Calculated properties

r2SCAN+rVV10//PBE0-D3(BJ) run on gas-phase reaction CH2CCHNCH2 → CH2CCH + CH2N (remark: not checked against measurements) finished: enthalpy of reaction at 298 K = 249.1 kJ/mol
PW6B95-D3(BJ)//ωB97X-D3(BJ) run on RhCl(CO)2 + SiHCl3 → RhH(SiCl3)Cl(CO)2 (gas phase, oxidative addition) (remark: the same calculation in ωB97M-V missed its lab check on transition metals' reaction enthalpies) finished: ΔH_rxn at 298 K = -84.0 kJ/mol
ωB97M-V//ωB97X-D3(BJ) run on gas-phase protolysis MoCp2Cl2 + HCl → MoCpCl3 + CpH (remark: this method missed its lab check on transition metals' reaction enthalpies) finished: ΔH_rxn at 298 K = 54.7 kJ/mol, ΔG_r at 1 bar and 100 °C = 32.5 kJ/mol, ΔG_r at 1 bar and 200 °C = 26.8 kJ/mol, ΔG_r at 1 bar and 300 °C = 21.4 kJ/mol, ΔG_r at 1 bar and 400 °C = 16.1 kJ/mol
PW6B95-D3(BJ)//ωB97X-D3(BJ) run on gas-phase formation of GaI3 and HF from GaFI2 and HI by protonolysis finished: ΔH_rxn at 298 K = -44.6 kJ/mol
PW6B95-D3(BJ)//ωB97X-D3(BJ) run on the gas-phase oxidative addition Ir(hfac)(CO)2 + SiH2Cl2 → IrH(SiHCl2)(hfac)(CO)2, hfac: hexafluoroacetylacetonate (remark: the same calculation in ωB97M-V missed its lab check on transition metals' reaction enthalpies) finished: ΔH_rxn at 298 K = -43.5 kJ/mol
PW6B95-D3(BJ)//ωB97X-D3(BJ) run on the gas-phase silylation NiCl2 + SiHCl3 → Ni(SiCl3)Cl + HCl (remark: not checked against measurements; an atom bridges the metal and another atom in the product) finished: ΔH_rxn at 298 K = 93.8 kJ/mol
r2SCAN-D4//ωB97X-D3(BJ) run on the gas-phase ligand exchange SiH(OCH3)3 + SiH4 → SiH2(OCH3)2 + SiH3OCH3 (remark: not checked against measurements) finished: ΔH_rxn at 298 K = 37.9 kJ/mol
r2SCAN-D4//ωB97X-D3(BJ) run on the gas-phase ligand exchange TaH3F2 + SiH4 → TaH4F + SiH3F (remark: not checked against measurements) finished: ΔH_rxn at 298 K = 118.7 kJ/mol
PBE0-D3(BJ)//ωB97X-D3(BJ) run on ligand redistribution Ir(CH2CHCH2)(CO)3(g) + Zn(C2H5)2(g) → Ir(C2H5)(CO)3(g) + Zn(CH2CHCH2)(C2H5)(g) (remark: not checked against measurements) finished: ΔH_rxn at 298 K = 52.7 kJ/mol
CCSD(T)//ωB97X-D3(BJ) run on gas-phase formation of Rh(OH)2Cl and HCl from Rh(OH)Cl2 and H2O by protonolysis (remark: the same calculation in ωB97M-V missed its lab check on transition metals' reaction enthalpies; a ground state's spin is unsure) finished: ΔH_rxn at 298 K = 43.6 kJ/mol
r2SCAN-D4//ωB97X-D3(BJ) run on gas-phase formation of SiF3OCH2CH3 and HF from SiF4 and CH3CH2OH by protonolysis finished: ΔH_rxn at 298 K = 27.8 kJ/mol
PW6B95-D3(BJ)//ωB97X-D3(BJ) run on ligand redistribution MoH(O)2Cl(g) + BH3(g) → MoH2(O)2(g) + BH2Cl(g) (remark: not checked against measurements) finished: ΔH_rxn at 298 K = 51.1 kJ/mol
ωB97M-V//ωB97X-D3(BJ) run on gas-phase ligand exchange MoO2(acac)2 + AlCl3 → MoO2(acac)Cl + Al(acac)Cl2, acac: acetylacetonate (remark: not checked against measurements) finished: ΔH_rxn at 298 K = -120.0 kJ/mol, ΔG_r at 1 bar and 100 °C = -125.9 kJ/mol, ΔG_r at 1 bar and 200 °C = -127.3 kJ/mol, ΔG_r at 1 bar and 300 °C = -128.7 kJ/mol, ΔG_r at 1 bar and 400 °C = -130.1 kJ/mol
ωB97M-V//ωB97X-D3(BJ) run on gas-phase protolysis Pt(CH3)2CpCl + HCl → Pt(CH3)CpCl2 + CH4 (remark: this method missed its lab check on transition metals' reaction enthalpies) finished: ΔH_rxn at 298 K = -45.6 kJ/mol, ΔG_r at 1 bar and 100 °C = -42.5 kJ/mol, ΔG_r at 1 bar and 200 °C = -41.8 kJ/mol, ΔG_r at 1 bar and 300 °C = -40.9 kJ/mol, ΔG_r at 1 bar and 400 °C = -39.9 kJ/mol
ωB97M-V//ωB97X-D3(BJ) run on gas-phase formation of Al(NH2)2Cl and HCl from Al(NH2)Cl2 and NH3 by protonolysis finished: ΔH_rxn at 298 K = 64.2 kJ/mol, ΔG_r at 1 bar and 100 °C = 64.9 kJ/mol, ΔG_r at 1 bar and 200 °C = 64.7 kJ/mol, ΔG_r at 1 bar and 300 °C = 64.2 kJ/mol, ΔG_r at 1 bar and 400 °C = 63.6 kJ/mol
PW6B95-D3(BJ)//ωB97X-D3(BJ) run on the gas-phase protolysis SiH(N(CH3)2)3 + HCl → SiHCl(N(CH3)2)2 + HN(CH3)2 finished: ΔH_rxn at 298 K = -46.2 kJ/mol
r2SCAN-D4//ωB97X-D3(BJ) run on gas-phase formation of Ru(OOH)Cl3 and HCl from RuCl4 and H2O2 by protonolysis (remark: the same calculation in ωB97M-V missed its lab check on transition metals' reaction enthalpies; a ground state's spin is unsure) finished: ΔH_rxn at 298 K = -19.8 kJ/mol
PBE0-D3(BJ)//ωB97X-D3(BJ) run on gas-phase ligand exchange Cu(dmap)2 + Al(CH3)3 → Cu(dmap)(CH3) + Al(dmap)(CH3)2, dmap: 1-dimethylamino-2-propoxide (remark: not checked against measurements) finished: ΔH_rxn at 298 K = -67.4 kJ/mol
r2SCAN-D4//ωB97X-D3(BJ) run on the gas-phase protolysis MoHCp(CO)3 + N2H4 → MoH(NH2NH)(CO)3 + CpH (remark: the same calculation in ωB97M-V missed its lab check on transition metals' reaction enthalpies) finished: ΔH_rxn at 298 K = 132.9 kJ/mol
CCSD(T)//ωB97X-D3(BJ) run on the gas-phase oxidative addition PtCl2(CO) + GeH4 → PtH(GeH3)Cl2(CO) (remark: the same calculation in ωB97M-V missed its lab check on transition metals' reaction enthalpies; a species has a lower, rearranged form; the bond is only partly broken in the product) finished: ΔH_rxn at 298 K = -131.1 kJ/mol
ωB97M-V//ωB97X-D3(BJ) run on gas-phase formation of Zr(CH3O)4 and HCl from Zr(CH3O)3Cl and CH3OH by protonolysis (remark: this method missed its lab check on transition metals' reaction enthalpies) finished: ΔH_rxn at 298 K = 36.0 kJ/mol, ΔG_r at 1 bar and 100 °C = 43.0 kJ/mol, ΔG_r at 1 bar and 200 °C = 45.9 kJ/mol, ΔG_r at 1 bar and 300 °C = 48.8 kJ/mol, ΔG_r at 1 bar and 400 °C = 51.7 kJ/mol
PW6B95-D3(BJ)//ωB97X-D3(BJ) run on gas-phase ligand exchange ScCp2Cl + Al(CH3)3 → Sc(CH3)CpCl + Al(CH3)2Cp (remark: not checked against measurements) finished: ΔH_rxn at 298 K = 143.9 kJ/mol
PW6B95-D3(BJ)//ωB97X-D3(BJ) run on the gas-phase reaction WCl5 + Si(OSiH3)3 → WCl4 + SiCl(OSiH3)3, second reactant: a molecular model of an E′ centre, which is a threefold Si with an unpaired electron; surface modeled: silica (remark: not checked against measurements; strong spin-orbit coupling is left out) finished: ΔH_rxn at 298 K = -234.5 kJ/mol
PW6B95-D3(BJ)//ωB97X-D3(BJ) run on gas-phase abstraction Nb((CH3)3CN)(N(CH3)2)3 + CH3 → Nb((CH3)3CN)(CH3NCH2)(N(CH3)2)2 + CH4 (remark: the same calculation in ωB97M-V missed its lab check on transition metals' reaction enthalpies) finished: ΔH_rxn at 298 K = -75.9 kJ/mol